DFT results

Q: What does transition-state theory on optB88-vdW//r2SCAN+rVV10 give for the reaction [C6H5N]H* + AlH3(NMe3) → [C6H5N]AlH2(NMe3)* + H2 (AlH3(NMe3) = trihydrido(trimethylamine)aluminium) at a full inhibitor layer of aniline (bound by aniline → C6H6N* + ½ H2; 4.5 per nm²) on clean TiN(100) (1.78 nm² supercell, gas pressure 10 Pa) (remark: not checked against measurements; its electronic state is in doubt; with estimated vibrations)?
A: The Arrhenius activation energy of the surface reaction starting from the adsorbed state at 250 °C is 2.23 eV and the common logarithm of the forward reaction rate coefficient (per second, from the adsorbed state) at 250 °C is -9.0.

Q: What does optB88-vdW//r2SCAN+rVV10 give for the reaction [C2H3O2]* + CoCp(CO)2 → [C2H3O2]Co(C5H5)(CO)* + CO (CoCp(CO)2 = dicarbonyl(cyclopentadienyl)cobalt) at a full inhibitor layer of acetic acid (bound by AcOH + OH* → C2H3O2* + H2O; 3.4 per nm²), less one molecule per cell, on amorphous SiO2 with 4.1 OH per nm² (1.45 nm² cell) (remark: not checked against measurements; a structure isn't fully relaxed; one patch of a glass that a learned potential made; the slab has a lower form)?
A: The reaction energy including product desorption, relative to the separated reactants is 1.00 eV.

Q: What does optB88-vdW//r2SCAN+rVV10 give for the reaction HfCp(NMe2)3 → Hf(C5H5)(NMe2)2* + NMe2* (HfCp(NMe2)3 = (cyclopentadienyl)tris(dimethylamido)hafnium) at a full inhibitor layer of butyltrihydroxysilane (bound by Si(nBu)(OH)3 → SiC4H11O3* + ½ H2; 5.4 per nm²) on clean tungsten (110) surface (supercell area of 1.48 nm²) (remark: not checked against measurements; a surface atom is drawn up, over an unknown barrier; from a constrained structure, not a true saddle)?
A: The TS energy relative to separated reactants is 9.70 eV, the transition-state energy relative to the adsorbed state is 10.47 eV and the ΔE_TS = E_TS(with inhibitor) − E_TS(without inhibitor), best site on each surface is 11.94 eV.

Q: What does transition-state theory on r2SCAN+rVV10 give for the reaction O-H* + HfCpCl3 → O-Hf(C5H5)Cl2* + HCl (HfCpCl3 = trichloro(cyclopentadienyl)hafnium) on disordered RuO2 layer on Ru(0001), with 3.8 OH per nm² (a model of ruthenium's native oxide) (1.57 nm² cell, gas at 10 Pa) (remark: this method missed its lab check on sticking probabilities; a higher saddle may lie on the way; a structure isn't fully relaxed; includes a change of the surface's moments; one patch of a glass that a learned potential made; other bonds change too; with estimated vibrations)?
A: The log10 of the first-order pre-exponential factor for reaction of the adsorbed species in s⁻¹ at 250 °C is 13.4 and the common logarithm of the forward reaction rate coefficient (per second, from the adsorbed state) at 250 °C is -2.1.

Q: What does transition-state theory on optB88-vdW//r2SCAN+rVV10 give for dicobalt hexacarbonyl tert-butylacetylene adsorbed on a full inhibitor layer of aniline (bound by aniline → C6H6N* + ½ H2; 1.9 per nm²) on clean ruthenium (0001) surface (1.57 nm² supercell, gas pressure 10 Pa) (remark: not checked against measurements; with estimated vibrations)?
A: The log₁₀ of the equilibrium fractional surface coverage of the undissociated molecule at 250 °C, reactions excluded is -3.5.

Task: estimate the r2SCAN+rVV10 result for the reaction Ru(tmm)(CO)3 → Ru(CO)3* + tmm* (Ru(tmm)(CO)3 = tricarbonyl(trimethylenemethane)ruthenium) on bare NiAl(110) (0.92 nm² cell) (remark: this method missed its lab check on barriers; a higher saddle may lie on the way; the adsorbed molecule has a nearly broken bond; the saddle covers only part of the step; the saddle may be that of another motion).
Answer: transition-state energy relative to the adsorbed state 0.72 eV

Q: What does r2SCAN+rVV10 give for the reaction O-[C4H12NSi]* + MoO2Cl2 → O-MoO2Cl* + [C4H12NSi]Cl at a full inhibitor layer of bis(dimethylamino)dimethylsilane (bound by SiMe2(NMe2)2 + H* → SiC4H12N* + C2H7N; 2.0 per nm²), less one molecule per cell, on amorphous MoO3 with an OH density of 4.1 nm⁻², as a model of native Mo oxide (supercell area of 1.46 nm²) (remark: one patch of a glass that a learned potential made)?
A: The d_TS(Si–Cl), reacting atoms is 2.39 angstrom, the d_TS(Mo–O), reacting atoms is 2.20 angstrom, the d_TS(Si–O), reacting atoms is 1.97 angstrom and the d_TS(Mo–Cl), reacting atoms is 2.65 angstrom.

Q: What does transition-state theory on rev-vdW-DF2//r2SCAN+rVV10 give for tricarbonyl(cycloheptatriene)molybdenum adsorbed on hydroxylated m-ZrO2(-111) with 4.5 bridging OH/nm² (1.33 nm² supercell, gas pressure 10 Pa) (remark: not checked against measurements; a lower, reacted state exists; includes a rearrangement of the surface)?
A: The log₁₀ of the equilibrium fractional surface coverage of the undissociated molecule at 250 °C, reactions excluded is -7.2.

Task: estimate the transition-state theory on HSE06-D3(BJ)//r2SCAN+rVV10 result for bis(ethylbenzene)molybdenum adsorbed on amorphous InGaZnO4 with 6.9 OH/nm² (1.16 nm² supercell, gas pressure 10 Pa) (remark: not checked against measurements; an electron probably moves on adsorption; one patch of a glass that a learned potential made; the slab has a lower form).
Answer: log₁₀ of the equilibrium fractional surface coverage of the undissociated molecule at 250 °C, reactions excluded -1.8

Task: estimate the r2SCAN+rVV10 result for the reaction [C4H7O]* + MoF6 → F* + [C4H7O]MoF5* at a full inhibitor layer of butanal (bound by butanal → C4H7O* + ½ H2; 5.9 per nm²) on clean molybdenum (110) surface (supercell area of 1.54 nm²) (remark: not checked against measurements; other bonds change too; the top may be a constrained point on the way into the layer).
Answer: TS energy relative to separated reactants -0.35 eV

Task: estimate the r2SCAN+rVV10 result for the reaction Ru(tmm)(CO)3 → Ru(CO)3* + tmm* (Ru(tmm)(CO)3 = tricarbonyl(trimethylenemethane)ruthenium) at a full inhibitor layer of aniline (bound by aniline → C6H6N* + ½ H2; 3.7 per nm²) on clean copper (110) surface (supercell area of 1.08 nm²) (remark: not checked against measurements; a surface atom is drawn up, over an unknown barrier; from a constrained structure, not a true saddle).
Answer: TS energy relative to separated reactants 3.94 eV, transition-state energy relative to the adsorbed state 4.59 eV and ΔE_TS = E_TS(with inhibitor) − E_TS(without inhibitor), best site on each surface 6.44 eV

Task: estimate the transition-state theory on r2SCAN+rVV10 result for the reaction O-H* + Ru(EtCp)2 → O-Ru(EtCp)* + EtCpH (Ru(EtCp)2 = bis(ethylcyclopentadienyl)ruthenium) on Si0.5Ge0.5(100) whose mixed Si-Ge dimers bear OH on Si and H on Ge, on alternating sides of the row (1.22 nm² supercell, gas pressure 10 Pa) (remark: this method missed its lab check on sticking probabilities; an upper limit; one random arrangement of the alloy).
Answer: log10 of the net turnover frequency in s⁻¹ at 150 °C, neglecting competing reactions -14.9, log10 of the net turnover frequency in s⁻¹ at 250 °C, neglecting competing reactions -12.4, log10 of the net turnover frequency in s⁻¹ at 350 °C, neglecting competing reactions -10.7 and log10 of the net turnover frequency in s⁻¹ at 450 °C, neglecting competing reactions -9.5